formula; space group; method; result
V-Fe-Ni compound V2Fe3Ni4; C2/m, monoclinic; DFT-r2SCAN; elastic constant (C46) 6.0 GPa
BaSr2As4; Fdd2; r2SCAN with spin–orbit coupling; "valence spin splitting 1 meV; conduction spin splitting 0.00 meV"
magnesium antimonide (Mg5Sb4); Cmce, orthorhombic; DFT-r2SCAN; "unscreened plasma energy of free electrons 1.66 eV; least unscreened plasma energy over polarisations 1.26 eV; lowest plasmon 14.22 eV; sunlight absorbed by an opaque piece 54 %; daylight through a 10 nm film 22 %; width of hyperbolic range 0.00 eV"
Hf-Ti-Sn compound HfTi2Sn; Cmcm, orthorhombic; DFT-r2SCAN; states at Fermi level with spin-orbit coupling 0.37 per eV per atom